Computed values

a-SiO2 (4.1 OH/nm²), reaction O-H* + MoCl5 → O-MoCl4* + HCl at a full inhibitor layer of bis(dimethylamino)dimethylsilane (bound by SiMe2(NMe2)2 + H* → SiC4H12N* + C2H7N; 2.1 per nm²), less one molecule per cell,, simulation cell cross-section 1.45 nm² | r2SCAN+rVV10 (remark: one patch of a glass that a learned potential made; the reference layer relaxed to a lower form; the slab has a lower form) | atoms-in-molecules (AIM) charge of the reacting O atom at the transition state: -1.41 e | atoms-in-molecules (AIM) charge of the reacting H atom at the transition state: 0.47 e | atoms-in-molecules (AIM) charge of the reacting Mo atom at the transition state: 2.09 e | atoms-in-molecules (AIM) charge of the reacting Cl atom at the transition state: -0.46 e
amorphous Si2N2O with 1.7 NH2, 3.4 OH and 3.4 NH per nm², reaction O-H* + Hf(NMe2)4 → O-Hf(NMe2)3* + HNMe2 (with further changes of bonds; Hf(NMe2)4 = tetrakis(dimethylamido)hafnium), 1.18 nm² cell | r2SCAN+rVV10 (remark: one patch of a glass that a learned potential made; the slab has a lower form) | atoms-in-molecules (AIM) charge of the reacting O atom at the transition state: -1.60 e | atoms-in-molecules (AIM) charge of the reacting H atom at the transition state: 0.47 e | atoms-in-molecules (AIM) charge of the reacting Hf atom at the transition state: 2.52 e | atoms-in-molecules (AIM) charge of the reacting N atom at the transition state: -1.17 e
a-Al2O3 (7.2 OH/nm²), reaction [C4H7O2]* + Mo(CO)6 → [C4H7O2]Mo(CO)5* + CO at a full inhibitor layer of butanoic acid (bound by nPrCOOH + OH* → C4H7O2* + H2O; 4.5 per nm²), less one molecule per cell,, simulation cell cross-section 1.11 nm² | r2SCAN+rVV10 (remark: an unconfirmed saddle; one patch of a glass that a learned potential made; the reference layer relaxed to a lower form; the slab has a lower form) | atoms-in-molecules (AIM) charge of the reacting O atom at the transition state: -1.24 e | atoms-in-molecules (AIM) charge of the reacting Mo atom at the transition state: 1.48 e | atoms-in-molecules (AIM) charge of the reacting C atom at the transition state: 1.16 e
hexagonal wurtzite ZnO(0001) surface hydroxylated with 5.6 bridge-bonded OH per nm², reaction O-H* + O-ZnEt* → (O)2Zn* + C2H6 (later ligand exchange; following O-H* + ZnEt2 → O-ZnEt* + C2H6; the grafted Zn is bonded to one O and one OH of the surface), periodic surface cell, 1.08 nm² | r2SCAN+rVV10 (remark: the polar slab has an unscreened field) | Bader partial charge of the reacting oxygen atom at the transition state: -1.24 e | Bader partial charge of the reacting hydrogen atom at the transition state: 0.37 e | Bader partial charge of the reacting zinc atom at the transition state: 1.20 e | Bader partial charge of the reacting carbon atom at the transition state: -0.31 e
bare TiN(100), reaction [C4H7O]* + Mo(cht)(CO)3 → [C4H7O]Mo(cht)(CO)2* + CO (Mo(cht)(CO)3 = tricarbonyl(cycloheptatriene)molybdenum) at a full inhibitor layer of butanal (bound by butanal → C4H7O* + ½ H2; 5.6 per nm²), 1.78 nm² cell | r2SCAN+rVV10 (remark: a spectator ligand has slipped on or left its metal) | atoms-in-molecules (AIM) charge of the reacting O atom at the transition state: -1.25 e | atoms-in-molecules (AIM) charge of the reacting Mo atom at the transition state: 1.34 e | atoms-in-molecules (AIM) charge of the reacting C atom at the transition state: 1.18 e
fluorinated β-Ga2O3(010), with 2.9 terminal F and 8.7 bridging F per nm², etch step *GaF3 + HF(g) → *GaF3-F + H (on 1 O) (HF splitting its H-F bond), supercell cross-section 1.37 nm² | r2SCAN+rVV10 (remark: the surface is metastable, as it has a lower form; charges from the smooth valence density) | Bader effective charge of the reacting O atom at the reaction's saddle point: -1.30 e | Bader effective charge of the reacting Ga atom at the reaction's saddle point: 2.10 e | Bader effective charge of the reacting F atom at the reaction's saddle point: -0.70 e | Bader effective charge of the reacting H atom at the reaction's saddle point: 0.68 e
amorphous Si3N4 with 4.3 NH2 and 4.3 NH per nm², reaction [C5H7O2]* + Mo(cht)(CO)3 → [C5H7O2]Mo(cht)(CO)2* + CO (Mo(cht)(CO)3 = tricarbonyl(cycloheptatriene)molybdenum) at a full inhibitor layer of acetylacetone (enol) (bound by Hacac + NH2* → C5H7O2* + NH3; 3.4 per nm²), less one molecule per cell,, 1.16 nm² cell | r2SCAN+rVV10 (remark: an unconfirmed saddle; one patch of a glass that a learned potential made; the slab has a lower form) | atoms-in-molecules (AIM) charge of the reacting O atom at the transition state: -1.23 e | atoms-in-molecules (AIM) charge of the reacting Mo atom at the transition state: 1.48 e | atoms-in-molecules (AIM) charge of the reacting C atom at the transition state: 1.08 e
a-HfO2 (6.7 OH/nm²), reaction [C2H3O2]* + HfCp(NMe2)3 → NMe2* + [C2H3O2]Hf(C5H5)(NMe2)2* (HfCp(NMe2)3 = (cyclopentadienyl)tris(dimethylamido)hafnium) at a full inhibitor layer of acetic acid (bound by AcOH + OH* → C2H3O2* + H2O; 6.7 per nm²), less one molecule per cell,, simulation cell cross-section 1.19 nm² | r2SCAN+rVV10 (remark: one patch of a glass that a learned potential made) | atoms-in-molecules (AIM) charge of the reacting O atom at the transition state: -1.32 e | atoms-in-molecules (AIM) charge of the reacting N atom at the transition state: -1.18 e
a-Ta2O5 (4.7 OH/nm²), reaction O-[C3H9Si]* + MoCl5 → O-MoCl4* + [C3H9Si]Cl at a full inhibitor layer of (dimethylamino)trimethylsilane (bound by SiMe3(NMe2) + H* → SiC3H9* + C2H7N; 3.9 per nm²), less one molecule per cell,, simulation cell cross-section 1.27 nm² | r2SCAN+rVV10 (remark: one patch of a glass that a learned potential made; the slab has a lower form) | atoms-in-molecules (AIM) charge of the reacting O atom at the transition state: -1.15 e | atoms-in-molecules (AIM) charge of the reacting Si atom at the transition state: 2.89 e | atoms-in-molecules (AIM) charge of the reacting Mo atom at the transition state: 2.04 e | atoms-in-molecules (AIM) charge of the reacting Cl atom at the transition state: -0.62 e
native copper oxide modeled as Cu2O(100) with 5.6 bridging OH nm⁻², reaction O-H* + RuCpEt(CO)2 → O-RuEt(CO)2* + CpH (RuCpEt(CO)2 = dicarbonyl(cyclopentadienyl)(ethyl)ruthenium), simulation cell cross-section 1.43 nm² | r2SCAN+rVV10 | atoms-in-molecules (AIM) charge of the reacting O atom at the transition state: -1.11 e | atoms-in-molecules (AIM) charge of the reacting H atom at the transition state: 0.35 e | atoms-in-molecules (AIM) charge of the reacting Ru atom at the transition state: 1.00 e
hydroxylated monoclinic ZrO2(-111), with 4.5 bridging OH per nm², reaction [C4H9O]* + Ru(tmm)(CO)3 → [C4H9O]Ru(tmm)(CO)2* + CO (Ru(tmm)(CO)3 = tricarbonyl(trimethylenemethane)ruthenium) at a full inhibitor layer of butanal (bound by butanal + H* → C4H9O*; 3.0 per nm²), 1.33 nm² cell | r2SCAN+rVV10 (remark: an unconfirmed saddle) | atoms-in-molecules (AIM) charge of the reacting O atom at the transition state: -1.13 e | atoms-in-molecules (AIM) charge of the reacting Ru atom at the transition state: 0.85 e | atoms-in-molecules (AIM) charge of the reacting C atom at the transition state: 1.19 e
amorphous InGaZnO4 with 6.9 OH per nm², reaction O-H* + O-Zr(NEtMe)3* → (O)2Zr(NEtMe)2* + HNEtMe (later ligand exchange; following O-H* + Zr(NEtMe)4 → O-Zr(NEtMe)3* + HNEtMe; the grafted Zr is bonded to one O and one OH of the surface), 1.16 nm² cell | r2SCAN+rVV10 (remark: one patch of a glass that a learned potential made; the saddle covers only a later part of the step; the saddle may be that of another motion) | Bader partial charge of the reacting oxygen atom at the transition state: -1.27 e | Bader partial charge of the reacting hydrogen atom at the transition state: 0.45 e | Bader partial charge of the reacting zirconium atom at the transition state: 2.52 e | Bader partial charge of the reacting nitrogen atom at the transition state: -1.16 e
amorphous TiO2 with 4.1 OH per nm², reaction O-[C3H9Si]* + MoCl5 → O-MoCl4* + [C3H9Si]Cl at a full inhibitor layer of (dimethylamino)trimethylsilane (bound by SiMe3(NMe2) + H* → SiC3H9* + C2H7N; 3.4 per nm²), 1.46 nm² cell | r2SCAN+rVV10 (remark: a surface atom is drawn up, over an unknown barrier; an unconfirmed saddle; one patch of a glass that a learned potential made; other bonds change too) | atoms-in-molecules (AIM) charge of the reacting O atom at the transition state: -1.03 e | atoms-in-molecules (AIM) charge of the reacting Si atom at the transition state: 2.93 e | atoms-in-molecules (AIM) charge of the reacting Mo atom at the transition state: 2.21 e | atoms-in-molecules (AIM) charge of the reacting Cl atom at the transition state: -0.63 e
bare (0001) face of ruthenium, reaction [C2H5O]* + Ru(dmbd)(CO)3 → [C2H5O]Ru(dmbd)(CO)2* + CO (Ru(dmbd)(CO)3 = tricarbonyl(2,3-dimethylbutadiene)ruthenium) at a full inhibitor layer of ethanol (bound by EtOH → C2H5O* + ½ H2; 5.7 per nm²), simulation cell cross-section 1.57 nm² | r2SCAN+rVV10 (remark: a spectator ligand has slipped on or left its metal; an unconfirmed saddle) | atoms-in-molecules (AIM) charge of the reacting O atom at the transition state: -1.13 e | atoms-in-molecules (AIM) charge of the reacting Ru atom at the transition state: 0.86 e | atoms-in-molecules (AIM) charge of the reacting C atom at the transition state: 1.18 e
amorphous MoO3 slab with a surface OH density of 4.1 per nm², modeling the native oxide on molybdenum, reaction MoCl5 → MoCl4* + Cl* at a full inhibitor layer of 3-hexyne (bound by hexyne + H* → C6H11*; 2.7 per nm²), less one molecule per cell,, simulation cell cross-section 1.46 nm² | r2SCAN+rVV10 (remark: one patch of a glass that a learned potential made) | atoms-in-molecules (AIM) charge of the reacting O atom at the transition state: -0.94 e | atoms-in-molecules (AIM) charge of the reacting Cl atom at the transition state: -0.55 e
clean GeO2(110) (rutile), etch step *Ge + *OH + HF(g) → *Ge-F + H2O(g) (HF turning OH into H2O; once the site has reacted with 1 HF), 1.07 nm^2 surface supercell | r2SCAN+rVV10 (remark: sensitive to the slab's thickness) | atomic charge of the reacting O atom at the transition state from Bader analysis: -1.25 e | atomic charge of the reacting F atom at the transition state from Bader analysis: -0.73 e | atomic charge of the reacting H atom at the transition state from Bader analysis: 0.69 e